formula & symmetry & case & theory & remark & result \\
\hline
orthorhombic ordered Ba$_{0.5}$Sr$_{0.5}$ZrO$_{3}$ & #25 & - & MACE-MPA-0 (machine-learned potential) & - & B$_{0}$ 143 GPa \\
half-Heusler DyPtBi & - & - & DFT-PBE & - & cell volume per atom 26 Å³ per atom \\
rhombohedral ordered HgS$_{0.5}$Se$_{0.5}$ & #160 & - & DFT-PBEsol & doubtful & mean distance to the closest neighbouring atom 2.578 Å; length of lattice vector c 20.90 Å \\
Cu2ScGaO4 & P-31m & - & MACE-MPA-0 (machine-learned potential) & - & heat of formation -2.0 eV/atom \\
K2NiO2 & I4/mmm & - & WC & - & magnetic moment per atom 0.4 Bohr magnetons per atom \\
cubic Cs1 Os2 S6 & #227 & - & PET-OMat-S (machine-learned potential) & without LO-TO splitting & highest optical phonon frequency at Γ 424 cm⁻¹ \\
L10 NiCu & P4/mmm & -0.8% biaxial strain in the (001) plane & PET-OMat-S (machine-learned potential) & without LO-TO splitting & highest optical phonon frequency at Γ 281 cm⁻¹ \\
S1 Se1 Ti1 & - & nanosheet & DFT (LDA) & - & electronic DOS in a window of about ±0.2 eV centered on the Fermi energy 0.259 states/eV per atom \\
rhombohedral Li2 Nb1 O6 Sb1 & #146 & keeping the Li$_{2}$NbBiO$_{6}$ lattice & DFT-PBE & doubtful & electron effective mass 0.81 m_0 \\
orthorhombic Cr2 In3 Ti11 & #25 & - & DFT-PBE & - & magnetic moment per atom 0.1 Bohr magnetons per atom \\
orthorhombic ordered Sn$_{0.5}$Ge$_{0.25}$Si$_{0.25}$ & #25 & - & MS2 & doubtful & electronic DOS in a window of about ±0.2 eV centered on the Fermi energy 0.031 states/eV per atom \\
orthorhombic ordered PbTe$_{0.5}$S$_{0.5}$ & #46 & keeping the In$_{2}$TeS lattice & DFT-PBE & - & mean distance to the closest neighbouring atom 2.942 Å; avg. 1NN shell distance (Pb site) 3.596 Å \\